Simulation summary

r²SCAN gives Zr2SiAsSe2 (Pmmm) a magnetic moment per atom of 0.00 μB per atom.
r²SCAN gives HfBi12O20 (No. 1) an atomic volume of 16.7 A^3/atom.